First-principles data

| Compound | Case | Functional | Remark | Thermodynamic transition level ε(+5/+4) relative to the valence band maximum of amorphous In2O3 [eV] | Thermodynamic transition level ε(+4/+2) relative to the valence band maximum of amorphous In2O3 [eV] |
|---|---|---|---|---|---|
| O vacancy with added N near the amorphous HfO2/amorphous In2O3 interface | z = 1.0 Å into amorphous HfO2, with z = 0 at interface 1 | HISS | one site in one model; the defect moves or rebonds away from this site; includes a wider rearrangement of the stack; the same calculation in HSE06 missed its lab check | 1.55 | 1.96 |